Compound; Case; Method; Remark; Mean electron effective mass [electron masses]
tetragonal lead titanium oxide; at 8 GPa; r2SCAN; doubtful; 0.77